With PBEsol ΔSCF on HSE06 geometries, we obtain for a Si atom (bonded to 4 O at 1.57 to 1.79 Å; 2.8 Å from the defect's centre; 5.0 Å into the amorphous SiO2 from the interface at the C face (000-1) of 4H-SiC) at an O vacancy (charge +2; 2.3 Å into the amorphous SiO2 from the interface at the C face (000-1) of 4H-SiC) in a stack of nitrided SiO2/4H-SiC (polar faces) (remark: atoms' shifts narrowly missed their lab check; one small model of the interface; the frozen core made Si's shifts 12% too large in test molecules) a contribution of final-state screening to the silicon 2p XPS shift compared with the same atom without the defect of 0.05 eV.